SrRhIr (Imma)
functional: r²SCAN
average Sr Bader charge: 1.31 e
average Rh Bader charge: -0.54 e
average Ir Bader charge: -0.77 e

Cs₃Hg₂SnBr₉ (P3̄m1, #164)
functional: r2SCAN+rVV10
average Cs Bader charge: 0.87 e
average Hg Bader charge: 0.69 e
average Sn Bader charge: 1.27 e
average Br Bader charge: -0.59 e

Sc₂Fe₅CoB₂ (P4/mbm, #127)
functional: r²SCAN
average Sc Bader charge: 1.49 e
average Fe Bader charge: -0.11 e
average Co Bader charge: -0.44 e
average B Bader charge: -0.98 e

SrCaLa₂Ru (P4/mmm, #123)
functional: r²SCAN
average Sr Bader charge: 0.57 e
average Ca Bader charge: 1.15 e
average La Bader charge: 0.40 e
average Ru Bader charge: -2.49 e

BaLaTcN4 (P21/m)
functional: r²SCAN
average Ba Bader charge: 1.53 e
average La Bader charge: 1.96 e
average Tc Bader charge: 1.88 e
average N Bader charge: -1.34 e

La₂Ni₂Zn (P4/mbm, #127)
functional: r²SCAN
average La Bader charge: 1.22 e
average Ni Bader charge: -0.92 e
average Zn Bader charge: -0.59 e

BaCuBe₂F₈ (C2/m, #12)
functional: r2SCAN+U
average Ba Bader charge: 1.77 e
average Cu Bader charge: 1.50 e
average Be Bader charge: 1.78 e
average F Bader charge: -0.85 e

Mg₅InAl (P4/mmm, #123)
functional: r²SCAN
average Mg Bader charge: 1.08 e
average In Bader charge: -2.40 e
average Al Bader charge: -3.00 e

Mo₂As₃ (C2/m, #12)
functional: r²SCAN
average Mo Bader charge: 0.70 e
average As Bader charge: -0.47 e

Mo₂N (Pmm2, #25)
functional: r²SCAN
average Mo Bader charge: 0.75 e
average N Bader charge: -1.49 e

ScNiBN (P4/nmm, #129)
functional: r²SCAN
average Sc Bader charge: 1.83 e
average Ni Bader charge: -0.20 e
average B Bader charge: 0.48 e
average N Bader charge: -2.11 e

SrMgSn (P6̄2m, #189)
functional: r²SCAN
average Sr Bader charge: 1.32 e
average Mg Bader charge: 1.32 e
average Sn Bader charge: -2.64 e